non-crystalline In–Ga–Zn oxide with [In]:[Ga]:[Zn] = 4:1:1, 12 Ga atoms, defect-free, quenched sample 7 / DFT (r2SCAN) (remark: not checked against measurements; a learned potential made the glass) / standard deviation over atoms of the initial-state Ga 1s shift: 0.21 eV / lowest initial-state Ga 1s binding-energy shift (relative to their mean): -0.35 eV / highest initial-state Ga 1s binding-energy shift (relative to their mean): 0.46 eV